Compound; Case; Theory; Remark; Segregation energy relative to the equivalent site in bulk TiSi2 (negative if bound), most stable site [eV]
Sn substituting for Si at the (131) twin boundary in C54 TiSi2; 1.37 solute atoms per nm², with a the shortest axis and c the longest; DFT-PBEsol; not checked against measurements; -0.15